First-principles data

Task: estimate the RPBE result for Mg replacing Ni at the (011) twin boundary in NiSi with the MnP structure (A = 0.66 nm² per solute) (remark: not checked against measurements).
Answer: energy change on moving the solute from a substitutional site in bulk NiSi to the most stable segregation site -0.72 eV